Simulation summary

RbNpO4 (space group Amm2) was studied in DFT (PBE), where its computed direct band gap equals 1.06 eV.
BeP2O6 (space group C2) was studied in r2SCAN meta-GGA, where its computed direct band gap equals 7.06 eV.
Within DFT (PBE), monoclinic BaMg(SO₄)₂ (space group C2/m) is found to have a computed direct band gap of 5.49 eV.
Within HSE06 hybrid DFT, NbON (space group P21/c) is found to have a computed direct band gap of 1.83 eV and a crystal density of 5.28 g/cm3.
tetragonal LuOF (space group P4/nmm) was studied in HSE06 hybrid DFT, where its computed direct band gap equals 6.40 eV.
monoclinic Na₃Cu₃Mn₂O₁₀ (space group Cm) was studied in r2SCAN+U, where its computed direct band gap equals 1.25 eV.
tetragonal Zr₃Ni₄As₄ (space group I4̄2m) was studied in r2SCAN meta-GGA, where its computed direct band gap equals 0.98 eV.
Cs2GeSe4 (space group C2/m) was studied in HSE06 hybrid DFT, where its computed direct band gap equals 2.74 eV.